DFT results

We ran r2SCAN+rVV10 on C6H8I2N2Ni (space group P2/c) (remark: doubtful) and found that its hole effective mass (harmonic mean over directions) is 3.988 mₑ.